Calculated properties

When KYGe<sub>2</sub>Cl<sub>8</sub> (P-1) is calculated with r²SCAN+rVV10, the average QTAIM atomic volume of K is 21.3 Å³, the average QTAIM atomic volume of Y is 14.1 Å³, the average QTAIM atomic volume of Ge is 20.0 Å³ and the average QTAIM atomic volume of Cl is 32.6 Å³.
When La4AuGa12 (Im-3m) is calculated with DFT (r2SCAN), the average QTAIM atomic volume of La is 22.0 Å³, the average QTAIM atomic volume of Au is 26.7 Å³ and the average QTAIM atomic volume of Ga is 20.1 Å³.
We ran DFT (r2SCAN) on Ca<sub>2</sub>Pd<sub>6</sub>P (R-3m) and found that its average QTAIM atomic volume of Ca is 12.4 Å³, its average QTAIM atomic volume of Pd is 19.7 Å³ and its average QTAIM atomic volume of P is 13.0 Å³.
We ran DFT (r2SCAN) on Hf<sub>10</sub>VSnSb<sub>4</sub> (I422) and found that its average QTAIM atomic volume of Hf is 17.8 Å³, its average QTAIM atomic volume of V is 17.7 Å³, its average QTAIM atomic volume of Sn is 27.3 Å³ and its average QTAIM atomic volume of Sb is 29.2 Å³.
When Ca<sub>2</sub>Ga<sub>2</sub>O<sub>2</sub>Se<sub>3</sub> (P-3m1) is calculated with r²SCAN+rVV10, the average QTAIM atomic volume of Ca is 12.8 Å³, the average QTAIM atomic volume of Ga is 13.0 Å³, the average QTAIM atomic volume of O is 18.1 Å³ and the average QTAIM atomic volume of Se is 32.9 Å³.
When ZrMnB<sub>4</sub> (Pbam) is calculated with DFT (r2SCAN), the average QTAIM atomic volume of Zr is 11.6 Å³, the average QTAIM atomic volume of Mn is 9.0 Å³ and the average QTAIM atomic volume of B is 8.3 Å³.
We ran DFT (r2SCAN) on Ca6Ge2O (Fm-3m) and found that its average QTAIM atomic volume of Ca is 15.6 Å³, its average QTAIM atomic volume of Ge is 49.4 Å³ and its average QTAIM atomic volume of O is 15.3 Å³.
When Ca<sub>2</sub>Cu<sub>3</sub>O<sub>5</sub> (Cmmm) is calculated with DFT (r2SCAN), the average QTAIM atomic volume of Ca is 11.3 Å³, the average QTAIM atomic volume of Cu is 11.1 Å³ and the average QTAIM atomic volume of O is 12.3 Å³.
When RbLuGeSe<sub>3</sub> (P2<sub>1</sub>/m) is calculated with r²SCAN+rVV10, the average QTAIM atomic volume of Rb is 28.0 Å³, the average QTAIM atomic volume of Lu is 14.3 Å³, the average QTAIM atomic volume of Ge is 19.2 Å³ and the average QTAIM atomic volume of Se is 36.4 Å³.
We ran DFT (r2SCAN) on Gd2InGe2 (P4/mbm) and found that its average QTAIM atomic volume of Gd is 19.1 Å³, its average QTAIM atomic volume of In is 27.5 Å³ and its average QTAIM atomic volume of Ge is 25.4 Å³.
We ran DFT (r2SCAN) on hexagonal Laves phase YOs<sub>2</sub> and found that its average QTAIM atomic volume of Y is 13.7 Å³ and its average QTAIM atomic volume of Os is 20.0 Å³.
When Ba<sub>2</sub>CoRhGa<sub>6</sub> (R-3m) is calculated with DFT (r2SCAN), the average QTAIM atomic volume of Ba is 26.6 Å³, the average QTAIM atomic volume of Co is 15.6 Å³, the average QTAIM atomic volume of Rh is 23.2 Å³ and the average QTAIM atomic volume of Ga is 19.9 Å³.